Crystal & Symmetry & System & Theory & Remark & Result \\
\hline
alpha-Al2O3 & R-3c, rhombohedral & Ir_i center, charge 0, spin 1/2, about C1 symmetry, nucleus: Al with 5 O at 1.80 to 2.02 Å, 2.4 Å from the atom with the most spin & HSE06 & this charge is never the stable one; the sign means little, as η is near 1 & quadrupole coupling constant CQ(²⁷Al) 6.98 MHz; asymmetry parameter η 0.93 \\
AlN & - & Hf_Al–V_Al center, charge -1, spin 1/2, about C1 symmetry, nucleus: Al with 4 N at 1.87 to 1.89 Å, 1.89 Å from the atom with the most spin & PBEsol on HSE06 geometries & the sign means little, as η is near 1 & quadrupole coupling constant CQ(²⁷Al) -4.03 MHz \\